Calculated properties

r2SCAN+rVV10 predicts that Ag4ZnS3 (space group Cc, No. 9) has a cell volume per atom of 19.3 Å3/atom. PBEsol gives the (421) surface of Ti4MnAl3 (space group P4/mmm, No. 123) a surface energy γ of 2.11 J/m^2. r2SCAN+rVV10 gives ZnAlPO (space group P1, No. 1) a formation energy from the elements of -1.51 eV/atom. r2SCAN+rVV10 predicts that MgZrAs2Se6 (space group P-1) has a theoretical direct band gap of 1.47 eV.